Computed values

RPBE on rescaled r²SCAN geometries run on TiSi2 [Cmcm], Br trapped at a vacancy of Si, the lowest of the inequivalent Si sites, Br next to 4 Ti and 8 Si, including the vacancy's formation, Br taken from HBr with release of H2, removed Si referred to the pure element (remark: not checked against measurements) finished: solution energy without ZPE correction = 3.72 eV, ΔE_sol (with r2SCAN ZPE correction) = 3.72 eV
PBEsol on r²SCAN geometries run on hexagonal MoC [P-6m2], substitutional In on the C site (In_C), rich limits set by the pure elements or spontaneous vacancies, ignoring other compounds (remark: not checked against measurements) finished: defect formation energy of dissolved In, Mo-rich chemical potentials, bulk In reference = 8.76 eV, defect formation energy of dissolved In, C-rich chemical potentials, bulk In reference = 9.21 eV
PBEsol on r²SCAN geometries run on cubic CoSi₂ [Fm-3m], substitutional La on the Si site (La_Si) (remark: not checked against measurements) finished: heat of solution of lanthanum (references: bulk La and bulk Si) = 3.23 eV
optB86b-vdW on r²SCAN geometries run on orthorhombic IrSi [Pnma], substitutional La on the Si site (La_Si) (remark: not checked against measurements; may not be converged with the cell's size) finished: heat of solution of lanthanum (references: bulk La and bulk Si) = 2.70 eV
PBEsol on r²SCAN geometries run on tungsten interstitial in amorphous HfAl₂O₅, charge +1, Fermi level at mid-gap, mean over cells' lowest sites (remark: not checked against measurements; a learned potential made the glass; the glass settled further in some cells) finished: incorporation energy with respect to bulk W = 4.07 eV, solution energy relative to an isolated W atom = -5.08 eV
PBEsol on r²SCAN geometries run on TaC [Fm-3m], Bi on Ta's site, rich limits set by the pure elements or spontaneous vacancies, ignoring other compounds (remark: not checked against measurements) finished: defect formation energy of dissolved Bi, Ta-rich chemical potentials, bulk Bi reference = 6.86 eV, defect formation energy of dissolved Bi, C-rich chemical potentials, bulk Bi reference = 6.43 eV
DFT-r2SCAN run on an extra Ge atom in amorphous sp²-bonded BN, charge 0, mean over cells' lowest sites (remark: not checked against measurements; the glass is a bond-switching model; the guest binds to a flaw of the glass in some cells; the glass settled further in some cells) finished: incorporation energy with respect to bulk Ge = -0.18 eV, solution energy relative to an isolated Ge atom = -4.06 eV
PBEsol on r²SCAN geometries run on IrO2 [P42/mnm], interstitial Mn (remark: not checked against measurements) finished: E_sol(Mn) vs. bulk Mn = 1.75 eV
PBEsol on rescaled r²SCAN geometries run on trigonal Nb₂N [P-31m], one C atom captured by the N monovacancy, the lowest of the inequivalent N sites, C next to 6 Nb, including the vacancy's formation, C taken from CH4 with release of H2, removed N referred to the pure element (remark: not checked against measurements) finished: solution energy without ZPE correction = 2.62 eV, ΔE_sol (with r2SCAN ZPE correction) = 2.09 eV
DFT-r2SCAN run on extra Ir atom in borophosphosilicate glass with 3 B and 2 P per 14 Si, charge -1, Fermi level at mid-gap, mean over cells' lowest sites (remark: not checked against measurements; the glass is a bond-switching model) finished: incorporation energy with respect to bulk Ir = 5.03 eV, solution energy relative to an isolated Ir atom = -2.07 eV
r²SCAN+rVV10 run on TiO₂ (amorphous), one N2 molecule, at one cell's lowest site, centred 1.77 Å from the nearest atom of the undisturbed glass, closest contact N to O 2.40 Å (remark: not checked against measurements; a learned potential made the glass; bonds of the glass change) finished: solution energy (relative to the free gas, negative if bound) = 0.77 eV, ZPE correction to E_sol = 0.06 eV
DFT-r2SCAN run on cubic Pt [Fm-3m], P bound to a monovacancy, P next to 8 Pt, including the vacancy's formation, P taken from P2 gas (remark: not checked against measurements; run without spin, though r2SCAN would give the crystal moments) finished: solution energy without ZPE correction = -0.95 eV, E_sol (with ZPE) = -0.93 eV
DFT-r2SCAN run on interstitial W impurity in hydrogenated silicon nitride dielectric (amorphous SiN:H, [H] = 20 at.%), charge +4, Fermi level at mid-gap, mean over cells' lowest sites (remark: not checked against measurements; the glass is a bond-switching model; the guest binds to a flaw of the glass in some cells) finished: incorporation energy with respect to bulk W = 8.88 eV, solution energy relative to an isolated W atom = 0.95 eV
PBEsol on r²SCAN geometries run on orthorhombic MoN [Pnma], substitutional Mg on the Mo site (Mg_Mo) (remark: not checked against measurements; the perfect host can distort, which makes this less sure) finished: heat of solution of magnesium (references: bulk Mg and bulk Mo) = -0.54 eV
RPBE on r²SCAN geometries run on tetragonal W₂N [I4₁/amd], substitutional vanadium on the W site (remark: not checked against measurements; the host's order may not be its lowest) finished: heat of solution of vanadium (references: bulk V and bulk W) = -1.48 eV
r²SCAN+rVV10 on rescaled r²SCAN geometries run on cubic HfC [Fm-3m], Cl in an interstitial position (Clᵢ), most stable site, Cl taken from Cl2 gas (remark: not checked against measurements) finished: solution energy without ZPE correction = 4.08 eV, ΔE_sol (with r2SCAN ZPE correction) = 4.13 eV
DFT-r2SCAN run on Ta [P42/mnm], He trapped at a vacancy, the lowest of the inequivalent Ta sites, He next to 2 Ta, including the vacancy's formation, He taken from He gas (remark: not checked against measurements) finished: solution energy without ZPE correction = 4.88 eV, E_sol (with ZPE) = 4.94 eV
PBEsol on r²SCAN geometries run on Ti2CN [I41/amd], Bi on Ti's site, an ordered alloy (remark: not checked against measurements) finished: heat of solution of bismuth (references: bulk Bi and bulk Ti) = 9.31 eV
optB86b-vdW on r²SCAN geometries run on cubic NiSi₂ [Fm-3m], substitutional Mn on the Ni site (Mn_Ni), rich limits set by the pure elements or spontaneous vacancies, ignoring other compounds (remark: not checked against measurements) finished: defect formation energy of dissolved Mn, Ni-rich chemical potentials, bulk Mn reference = -0.36 eV, defect formation energy of dissolved Mn, Si-rich chemical potentials, bulk Mn reference = -1.34 eV
PBEsol on r²SCAN geometries run on cubic NiAl [Pm-3m], substitutional Ca on the Al site (Ca_Al), rich limits set by the pure elements or spontaneous vacancies, ignoring other compounds (remark: not checked against measurements) finished: defect formation energy of dissolved Ca, Ni-rich chemical potentials, bulk Ca reference = 1.31 eV, defect formation energy of dissolved Ca, Al-rich chemical potentials, bulk Ca reference = 2.43 eV
RPBE on r²SCAN geometries run on TaN [P-62m], Li on Ta's site, the lowest of the inequivalent sites (remark: not checked against measurements; may not be converged with the cell's size) finished: heat of solution of lithium (references: bulk Li and bulk Ta) = 0.36 eV
optB86b-vdW on r²SCAN geometries run on hexagonal Pd₂Si [P-62m], substitutional Al on the Si site (Al_Si), the lowest of the inequivalent sites, rich limits set by the pure elements or spontaneous vacancies, ignoring other compounds (remark: not checked against measurements) finished: defect formation energy of dissolved Al, Pd-rich chemical potentials, bulk Al reference = -2.47 eV, defect formation energy of dissolved Al, Si-rich chemical potentials, bulk Al reference = -0.45 eV
RPBE on r²SCAN geometries run on cubic NbC [Fm-3m], substitutional Ir on the Nb site (Ir_Nb) (remark: not checked against measurements; the ideal crystal is unstable in this method) finished: heat of solution of iridium (references: bulk Ir and bulk Nb) = 4.00 eV
DFT-r2SCAN run on beryllium interstitial in amorphous Ru₇₀Ta₃₀, relaxed from the largest voids, mean over sites (remark: not checked against measurements; a learned potential made the glass) finished: incorporation energy with respect to bulk Be = -0.54 eV